r²SCAN gives Y3IrB7 (yttrium iridium boride) [Cmcm] an ε2 at 0.5 eV excluding the intraband (Drude) term of 27, an ε2 at 0.75 eV excluding the intraband (Drude) term of 29, an ε2 at 1 eV excluding the intraband (Drude) term of 23, an ε2 at 1.25 eV excluding the intraband (Drude) term of 17, an ε2 at 1.5 eV excluding the intraband (Drude) term of 17 and an ε2 at 2 eV excluding the intraband (Drude) term of 14.